First-principles data

| Crystal | Case | Method | Remark | Passivation reaction energy (negative if exothermic) exchanging atoms with N2 molecules and O2 molecules (Fermi level at mid-gap of orthorhombic HfO2) [eV] |
|---|---|---|---|---|
| an O vacancy with 2 N in place of 2 O beside it near the interface of orthorhombic HfO2(100) on amorphous SiO2 | 0.7 Å into the orthorhombic HfO2 from interface 1 | DFT (r2SCAN) | one site in one model; a lower state of another sort isn't counted; involves a charge at which two N have bonded as N2 or its anion; the defect moves or rebonds away from this site; includes a wider rearrangement of the stack; not checked against measurements | 6.88 |